Simulation summary

1. Al₆Cu₂RuFe₃ (I4mm, no. 107): PET-OMat-S (machine-learned potential) GH 84.61 GPa, VRH-averaged elastic modulus E 214.1 GPa, highest Gamma-point phonon wavenumber of the calculated cell 369.3 cm^-1, ΔE_mix vs. P4/mmm Fe₂CuAl₃ and P4/mmm Ru₂CuAl₃ 10.85 meV/atom, ν_VRH 0.265, polycrystalline P-wave velocity 6.573 km/s
2. CoWZrSi₂ (I4̄m2, no. 119): HSE06 (remark: doubtful) GH 87.74 GPa, VRH-averaged elastic modulus E 226.9 GPa, single-crystal elastic constant C11 257.2 GPa, single-crystal elastic constant C12 175.9 GPa, single-crystal elastic constant C13 115.5 GPa, single-crystal elastic constant C33 317.2 GPa
3. ordered In₀.₅Al₀.₅P₀.₅Sb₀.₅ (P222₁, no. 17): PBEsol+D3(BJ)+SOC GH 29.25 GPa, VRH-averaged elastic modulus E 76.21 GPa, ν_VRH 0.303, Vickers hardness (empirical model) 4.416 GPa, polycrystalline P-wave velocity 4.699 km/s, transverse elastic wave velocity in the polycrystal 2.499 km/s
4. Nb₂MgO₂F₈ (C2/m, no. 12): rVV10 GH 8.68 GPa, VRH-averaged elastic modulus E 23.20 GPa, highest Gamma-point phonon wavenumber of the calculated cell 990.3 cm^-1, ν_VRH 0.337
5. TaHfMoP3 (R3): PET-OMAD-S (machine-learned potential) GH 112.5 GPa, VRH-averaged elastic modulus E 280.6 GPa, single-crystal elastic constant C11 259.8 GPa, single-crystal elastic constant C12 104.5 GPa, single-crystal elastic constant C13 148.8 GPa, single-crystal elastic constant C33 397.9 GPa
6. NiBaBr₆ (R3̄m, no. 166): PET-OMAD-S (machine-learned potential) GH 11.09 GPa, VRH-averaged elastic modulus E 29.06 GPa, single-crystal elastic constant C11 31.16 GPa, single-crystal elastic constant C12 17.34 GPa, single-crystal elastic constant C13 20.84 GPa, single-crystal elastic constant C33 64.65 GPa
7. HP3-silicon(IV) sulfide: PBEsol GH 19.37 GPa, VRH-averaged elastic modulus E 46.95 GPa, single-crystal elastic constant C11 54.73 GPa, single-crystal elastic constant C12 -3.25 GPa, single-crystal elastic constant C13 26.64 GPa, single-crystal elastic constant C33 48.22 GPa
8. Zn₆ZrMg (P4/mmm, no. 123): PET-OMat-S (machine-learned potential) GH 42.23 GPa, VRH-averaged elastic modulus E 106.3 GPa, single-crystal elastic constant C11 132.2 GPa, single-crystal elastic constant C12 34.50 GPa, single-crystal elastic constant C13 55.62 GPa, single-crystal elastic constant C33 104.7 GPa
9. CdLa₂Si₂ (Immm, no. 71): PET-OMAD-S (machine-learned potential) GH 36.28 GPa, VRH-averaged elastic modulus E 92.26 GPa, ν_VRH 0.272, polycrystalline P-wave velocity 4.294 km/s, transverse elastic wave velocity in the polycrystal 2.405 km/s, ΘD (elastic) 277.7 K
10. InCu₆Cd (P6̄m2, no. 187): PET-OMAD-S (machine-learned potential) GH 39.77 GPa, VRH-averaged elastic modulus E 107.9 GPa, single-crystal elastic constant C11 168.5 GPa, single-crystal elastic constant C12 104.8 GPa, single-crystal elastic constant C13 91.04 GPa, single-crystal elastic constant C33 223.0 GPa
11. Pb3Cd2S5 (R-3m): PET-OMAD-S (machine-learned potential) GH 24.18 GPa, VRH-averaged elastic modulus E 64.46 GPa, single-crystal elastic constant C11 91.40 GPa, single-crystal elastic constant C12 48.03 GPa, single-crystal elastic constant C13 52.12 GPa, single-crystal elastic constant C33 92.14 GPa
12. Bi₂BaLi₄ (R3̄m, no. 166): PET-OMAD-S (machine-learned potential) GH 20.00 GPa, VRH-averaged elastic modulus E 48.19 GPa, single-crystal elastic constant C11 61.42 GPa, single-crystal elastic constant C12 12.61 GPa, single-crystal elastic constant C13 9.98 GPa, single-crystal elastic constant C33 56.87 GPa